First-principles data

sapphire (Al2O3), C_O center; r2SCAN; Bader charge of the C atom (defect charge +6): 2.39 e; Bader charge of the C atom (defect charge +5): 1.73 e